When FeAuF6 [I4/m] is calculated with r2SCAN+U, the largest atomic moment is 3.90 μB, the magnetisation is 0.00 T and the lead of parallel spins over the best other order is -4.8 meV per magnetic atom.